DFT results

compound & theory & remark & result \\
\hline
amorphous Al57Si23Mg20 oxide & r2SCAN+rVV10 & a learned potential made the glass & harmonic heat capacity (100 K) 0.248 J/(g K); harmonic heat capacity (150 K) 0.422 J/(g K); harmonic heat capacity (200 K) 0.571 J/(g K); harmonic heat capacity (250 K) 0.694 J/(g K); harmonic heat capacity (300 K) 0.792 J/(g K); harmonic heat capacity (400 K) 0.930 J/(g K) \\
47.7Li$_2$O-52.3B$_2$O$_3$ glass (mol%) & r2SCAN+rVV10 & a learned potential made the glass & harmonic heat capacity (100 K) 0.386 J/(g K); harmonic heat capacity (150 K) 0.624 J/(g K); harmonic heat capacity (200 K) 0.833 J/(g K); harmonic heat capacity (250 K) 1.01 J/(g K); harmonic heat capacity (300 K) 1.15 J/(g K); harmonic heat capacity (400 K) 1.37 J/(g K) \\
(Ga$_2$O$_3$)$_{0.739}$(SiO$_2$)$_{0.261}$ glass & r2SCAN+rVV10 & a learned potential made the glass & electronic dielectric constant 3.35; static dielectric constant 10.6 \\
amorphous Si68Ge22Al10 oxide & r2SCAN+rVV10 & a learned potential made the glass & density 2.631 g/cm³; Young's modulus 68.606 GPa; mean coordination of the cations 4.000; mean bond length 1.661 Å; formation energy -2.675 eV/atom \\